Calculated properties

MgBeTe2 (110) surface (I-42d), top layer Te, then MgBe, from the bulk band edges | r2SCAN+rVV10 | ionization energy 5.70 eV
YAlGe (Cmcm), (130) surface, ending in Ge over Y | r²SCAN | work function 3.95 eV
α-alumina (R-3c), complex formed by a C substitutional on O and a Mg substitutional on Al | HSE06 | net spin moment (charge 0) 1 μB
Ba5Er2Al2ZrO13 (P63/mmc), (0001) surface, ending in BaO over Al and, on the other side, ending in Al over 3 O | r²SCAN | mean surface energy 1.06 J/m² | filled surface states above valence top 0.63 eV | mean tensile surface stress averaged over directions 0.1 N/m
Ca6Ag16N (110) surface (Im-3m), top layer Ca2Ag4N, then 2 Ca | r²SCAN | work function 3.21 eV
Ba2HfSe2S2 (I4/mmm), N substitutional on S | r2SCAN+rVV10 with HSE06 band edges (remark: further charges may be stable) | zero phonon line (electron capture at charge 0) 0.80 eV | relaxation energy (electron capture at charge 0) 0.60 eV | mean phonon energy (electron capture at charge 0) 18 meV | lower bound on the Huang Rhys factor (electron capture at charge 0) 33.5 | classical barrier to nonradiative capture (electron capture at charge 0) 0.02 eV
YWN2 (100) surface (Pnma), top layer N, then N | r²SCAN | outer atoms move out from slab middle (N) -0.11 Å
BiCuO2 (P21/m), Cu antisite on the Bi site, at the defect's most favorable μ limit | r2SCAN+rVV10 with HSE06 band edges (remark: further charges may be stable) | formation energy with Fermi level in mid gap 1.06 eV